Task: estimate the LAK result for SrNbO$_{2}$S (P4/mmm).
Answer: density of states within about 0.2 eV of the Fermi level 0.303 states/eV per atom

Q: What does AM05 give for CoPd$_{2}$NiGe$_{4}$ (Pm) (uniaxially strained by +1.5% along [001], zero transverse strain)?
A: The density of states within about 0.2 eV of the Fermi level is 0.318 states/eV per atom.

Task: estimate the DFT-PBE result for Ag$_{2}$Hg (P6/mmm).
Answer: density of states within about 0.2 eV of the Fermi level 0.320 states/eV per atom and mean Fermi velocity 11.88 10⁵ m/s

Task: estimate the r2SCAN+rVV10 result for LiSn2B4 (Amm2) (on the lattice of LiSn2C4) (remark: doubtful).
Answer: density of states within about 0.2 eV of the Fermi level 0.376 states/eV per atom

Q: What does DFT (r2SCAN) give for Si$_{7}$C (Amm2) (-2.4% equibiaxial strain in (001))?
A: The density of states within about 0.2 eV of the Fermi level is 0.064 states/eV per atom, the energy relative to the unstrained cell is 13.69 meV/atom and the mean in-plane stress, positive in tension is -5.328 GPa.

Task: estimate the DFT-PBEsol result for PtCoNi$_{2}$B$_{2}$ (Fmm2) (same cell size and shape as MnCoNi$_{2}$B$_{2}$).
Answer: density of states within about 0.2 eV of the Fermi level 0.592 states/eV per atom, spin polarisation near the Fermi level 2.95 % and largest spin moment on one atom 0.632 μB

Q: What does WC give for LaPd2Ge2 (I4/mmm)?
A: The density of states within about 0.2 eV of the Fermi level is 0.568 states/eV per atom.

Task: estimate the PW91 result for Cu$_{3}$Ag$_{3}$Sn$_{2}$ (Pmm2) (+2% equibiaxial strain in (001)).
Answer: density of states within about 0.2 eV of the Fermi level 0.260 states/eV per atom